slab of Pca2_1 Hf0.5Zr0.5O2(111) in contact on both sides with the (111) surface of short-circuited platinum electrodes, 6 cation planes thick, ordered alloy, fcc Pt strained to fit the film, abrupt single-domain model, polarization counted from cubic fluorite, with 1 O added for each outermost cation at its top interface, polarized away from the top interface by PBEsol with a finer k-mesh on r2SCAN+rVV10 geometries (remark: not checked against measurements; an electrode reconstructed; an energy is sensitive to the k-mesh; an electrode reconstructed in the reference capacitor; includes any change in the interface's reconstruction) -> uncorrected reaction energy for adding oxygen to the stoichiometric interface from O2 at 0 K -0.65 eV per O added
a shorted capacitor of polar (Pca21) Hf0.5Zr0.5O2 (111) between Rh(111) electrodes, 6 cation planes thick, ordered alloy, fcc Rh strained to fit the film, abrupt single-domain model, polarization counted from cubic fluorite, with 1/2 O added for each outermost cation at its top interface, polarized toward the top interface by RPBE on r2SCAN+rVV10 geometries (remark: not checked against measurements; includes any change in the interface's reconstruction) -> uncorrected reaction energy for adding oxygen to the stoichiometric interface from O2 at 0 K -1.77 eV per O added
a shorted capacitor of polar (Pca21) ZrO2 (111) between Ru(0001) electrodes, 6 cation planes thick, hcp Ru strained to fit the film, abrupt single-domain model, polarization counted from cubic fluorite, with 1/2 O added for each outermost cation at its top interface, polarized toward the top interface by r2SCAN+rVV10 (remark: not checked against measurements; includes any change in the interface's reconstruction) -> uncorrected reaction energy for adding oxygen to the stoichiometric interface from O2 at 0 K -3.33 eV per O added